## Ho3AsS2 [Immm]
Meep, on r²SCAN results
wire-grid extinction ratio (ER) at λ = 365 nm: 10.7 dB
transmittance of the wire-grid polariser at a wavelength of 365 nm: 75 %

## LuCuO2 [P63/mmc]
r2SCAN results
shear modulus μ: 39 GPa
elastic modulus (E): 108 GPa

## Ca2Cu2Si3 [Cmcm]
r2SCAN results
ρ(300 K): 27.4 micro-ohm cm

## hafnium pyrovanadate [Pa-3]
r2SCAN results
net magnetization: 0.00 Bohr magnetons per atom

## B19 WIr [Pmma]
r2SCAN results
crystal density: 20.99 g/cm³
formation energy with respect to competing phases: -26 meV atom⁻¹
cohesion energy: 7.85 eV atom⁻¹
density of states at the Fermi energy: 0.59 per eV per atom

## Cd3TeSe2 [Fdd2]
G0W0 from r²SCAN (with r²SCAN's spin-orbit coupling added) results
minimum vertical band gap from one-shot GW with spin-orbit coupling: 1.49 eV
computed Eg,dir − Eg (G0W0+SOC): 0.00 eV

## Ti4TaOs(01-11) [P3m1]
r2SCAN results
surface formation energy: 2.23 J/m^2

## CdIn4P4Se [R3m]
r2SCAN results
BTE-calculated LTC along the a axis at 300 K using r2SCAN: 16.08 W/m·K
component of the lattice thermal conductivity tensor along b at 300 K (DFT-r2SCAN, BTE): 16.08 W/m·K
lattice thermal conductivity along [001] at 300 K obtained by solving the BTE with r2SCAN force constants: 9.42 W/m·K
cutoff MFP giving half of the total lattice thermal conductivity at 300 K by the BTE with the r2SCAN meta-GGA: 123.6 nm
direction-averaged phonon thermal conductivity of the isotopically pure crystal at 300 K from the Boltzmann transport equation with r2SCAN: 14.04 W/m·K
4-phonon to total scattering rate ratio for heat-carrying modes (phonon BTE, r2SCAN, 300 K): 20.5 %

## RbMoSbO6 [Ima2]
HSE06 results
computed min. direct gap: 3.95 eV

## Ca3Cu4Si4(011) [Immm]
r2SCAN results
surface formation energy: 1.10 J/m^2

## Ho6Cu16Al7 [Fm-3m]
r2SCAN results
shear modulus μ: 60 GPa
elastic modulus (E): 151 GPa

## olivine lithium iron phosphate
r²SCAN+U results
remark: without scattering by spins
BTE-calculated LTC along the a axis at 300 K using r2SCAN+U: 2.34 W/m·K
r2SCAN+U phonon thermal conductivity in the b direction at 300 K from the Boltzmann transport equation: 4.19 W/m·K
r²SCAN+U Boltzmann transport lattice thermal conductivity κ_lat along [001] at 300 K: 3.26 W/m·K
phonon thermal conductivity κph in the direction where it is highest, from the Boltzmann equation with r2SCAN+U at 300 K: 4.19 W/m·K
directionally averaged isotopically pure lattice thermal conductivity κ_lat at 300 K from the Boltzmann transport equation with r²SCAN+U: 3.29 W/m·K

## BaLaGaO4 [P2_12_12_1]
r2SCAN results
lattice thermal conductivity along the most conductive direction at 300 K (r2SCAN): 2.07 W/m·K

## SrPtIn4(021) [Cmcm]
r²SCAN+rVV10 results
workfunction: 3.34 eV

## Bi2Ga2Se5 [P-3m1]
r²SCAN+rVV10 results
net magnetization: 0.00 Bohr magnetons per atom

## GaRh2V3O12 [P-1]
r²SCAN+U with the gap of HSE06, with independent particles results
film extinction coefficient at 248 nm: 0.67
optical constant n of the film at a wavelength of 248 nm: 2.42

## Nb3Cl7 [Cmce]
r²SCAN+rVV10 results
computed band gap: 1.05 eV

## palmierite-type strontium orthovanadate
r²SCANh results
E_form: -3.13 eV atom⁻¹

## 3R-MoSe2 [R3m]
rev-vdW-DF2 results
crystal density: 6.86 g/cm³
formation energy with respect to competing phases: -265 meV atom⁻¹
observed: MoSe2 (2H, P63/mmc): density 6.9 g/cm³

## AgIn2AsTe2 [Cc]
r2SCAN results
computed EP at the smallest direct gap: 3.01 eV

## Cs2PdAs2 [Cmcm]
r²SCAN+rVV10 results
crystal density: 5.23 g/cm³
formation energy with respect to competing phases: -73 meV atom⁻¹
cohesion energy: 3.08 eV atom⁻¹

## strontium dialuminate [Pnma], temperature: 300
Boltzmann equation in the hybrid HSE06 results
HSE06-BTE average phonon linewidth normalized by frequency at 300 K: 2.25 %
coherence fraction κC/κL at 300 K (HSE06, BTE): 22.91 %

## Sc2TiN2 [Immm]
phonons alone in PBEsol, at 300 K results
electron mean free path λ (300 K): 5.4 nm

## AlSiO3 [P-31m]
r2SCAN results
lattice contribution to the thermal conductivity at 300 K, maximized over direction (Boltzmann equation, r2SCAN functional): 68.68 W/m·K